Crystal & Space group & System & Theory & Static dielectric constant \\
\hline
BaHBrCl & Pm & +1% biaxial strain in the (001) plane & DFT-PBEsol & 9.0 \\